First-principles data

We ran r²SCAN+rVV10 on W/Cu(100) (single W adatom, 0.25 ML O) (remark: a lower site may have been missed; the adatom is metastable, as it's lower once it enters or rearranges the surface; the added element's arrangement is assumed) and found that its adatom–Cu bond length (shortest) at the most stable site is 2.55 angstrom, its vertical adatom height in the most favourable adsorption site, referenced to the clean surface's outermost atom is 1.04 angstrom, its Bader charge q in the most favorable site is 0.33 e and its unsigned Hirshfeld spin moment of the adatom in its ground-state adsorption site is 3.85 Bohr magnetons.